## NZr in #225, migration of the He interstitial, He surrounded by 2 Zr and 2 N at the rate-determining saddle point for three-dimensional diffusion
r2SCAN results
vibrational energy ħω of He in the fixed host (lower of two modes across the path): 120 meV
vibrational energy ħω of He in the fixed host (higher of two modes across the path): 122 meV